First-principles data

According to LDA, ScRhGa (P-6m2) has an energy of formation of -0.8 eV/atom.